First-principles data

According to rMS-RPBEl, TaIrRh (space group P6₃/mmc) (remark: doubtful: it includes the strain energy of another functional's geometry) has a formation energy of -0.55 eV per atom. At the r²SCAN+D3(BJ)+SOC level, BaSr₂S₃ (space group C2/c) shows a volume of 29.0 Å³ per atom. According to r2SCAN, a neutral Ga vacancy (V_Ga) (site 7 of 7) in ordered Ga₀.₈₇₅Al₀.₁₂₅As₀.₂₅Sb₀.₇₅ (space group Pm) (32-atom cell, from the pure elements) has a formation energy of 2.47 eV. According to r2SCAN, Rh₄Cu (space group R3̄m) has a formation energy of 0.03 eV per atom.